First-principles data

CdMgC2S6 (No. 148) ((0001) biaxial strain, ε = +1%) was studied in PBEsol, where its average electron effective mass equals 0.50 m₀.
Within GLLB-SC, Mg3Cd3Zn2S8 (magnesium cadmium zinc sulfide) (No. 12) (external pressure of 6 GPa) (remark: doubtful) is found to have an average electron effective mass of 0.31 m₀.
Within r2SCAN, Li8S3O (No. 221) is found to have an average electron effective mass of 0.46 m₀.
BaSrTi2O6 (barium strontium titanium oxide) (No. 38) (in the unit cell of BaCaTi2O6) was studied in PBE, where its average electron effective mass equals 0.71 m₀.
tetragonal GeS2 (I-42d) (-0.5% biaxial strain in the (110) plane) was studied in PBE+D3(BJ), where its average electron effective mass equals 0.71 m₀.
A nanosheet of SnMgO2 (tin magnesium oxide) (in-plane strain: -1%, biaxial) was studied in LDA (remark: doubtful: it relaxed to a cell whose proportions differ from the given one's by over 8%), where its average electron effective mass equals 0.67 m₀.
Within PBEsol, HfSnGe2O8 (No. 82) (uniaxially strained by +1.6% along [001]) is found to have an average electron effective mass of 0.28 m₀.
Within PBEsol, a nanosheet of PtTe2 (platinum telluride) (uniaxial Δa/a_0 = +2.25%, with a the shortest lattice vector) (remark: doubtful) is found to have an average electron effective mass of 0.19 m₀.